First-principles data

With DFT-r2SCAN, we obtain for orthorhombic Hf-Zr-Pt-Al compound HfZr₂Pt₃Al₃ (Amm2) a V/N of 17.6 Å3/atom. Calculations on the (010) face of orthorhombic thallium gallium oxide (TlGaO₂) (Ima2) (4.0 Å thick film) with HISS yield an ionization potential of 6.35 eV. Calculations on the (010) face of monoclinic tin bismuth selenide (SnBiSe₃) (P2₁/m) (8.1 Å thick film) with DFT-PBEsol yield an ionization potential of 4.88 eV. Calculations on a neutral Mg vacancy (VMg) in tetragonal Mg-Zn-Ga compound MgZnGa₆ (P4/mmm) (32-atom cell, chemical potentials of the pure elements) with DFT-r2SCAN yield a ΔEf of 0.40 eV. With DFT-HSE06, we obtain for the (100) surface of Ag3AsS4 (I-42m) (5.6 Å film) a calculated direct gap Eg,dir of 2.819 eV. With DFT-PBEsol, we obtain for the (001) face of scheelite-type CsO₄Tc (I4₁/a) (10.4 Å thick film) a calculated direct gap Eg,dir of 3.711 eV. With BEEF-vdW, we obtain for neutral H at an interstitial site (Hᵢ) in orthorhombic CaCoOS (Cmc2₁) (32-atom cell, chemical potentials of the pure elements) (remark: doubtful: it includes the strain energy of another functional's geometry) a ΔEf of 0.85 eV. With r2SCAN+D3(BJ), we obtain for Al substituting for B in La2Pd6B (R-3m) (1 in 4) a density of states within about 0.4 eV of the Fermi energy of 0.314 states/eV per atom.